crystal  symmetry  functional  bulk modulus B [GPa]
Mg3FeAlGeO8  R3m  r2SCAN+U  182
monoclinic Cs2Cd4ZnSnSe8  C2/c  r2SCAN+rVV10  32
cubic Li2PdH6  Fm-3m  r2SCAN+rVV10  33
monoclinic TiTaO4  Pc  r2SCAN+U  206
Sr3LaCu2Al2O10  P21  r2SCAN meta-GGA  124
monoclinic SrNb2V2O11  Cc  r2SCAN meta-GGA  59
cubic Pt3Bi2S2  I2_13  r2SCAN meta-GGA  82
rhombohedral ScSiS3  R-3  r2SCAN meta-GGA  26
rhombohedral ordered Ba0.5Ca0.5LaOF3  R3m  r2SCAN meta-GGA  92
L12 PdCu3  -  DFT (PBEsol)  178
monoclinic vanadium dioxyfluoride (VO2F)  Cc  r2SCAN+U  30
hexagonal RaNiO3  P6_3/mmc  r2SCAN+U  95
tetragonal Li2BeSnTe4  I-42m  r2SCAN+rVV10  33
rhombohedral CaGa2As2  R-3m  r2SCAN+rVV10  64
NbVZn4Ga2  P4/mmm  r2SCAN meta-GGA  137
trigonal ordered Ba0.5Sr0.5Cu6O4  P3_121  r2SCAN+U  57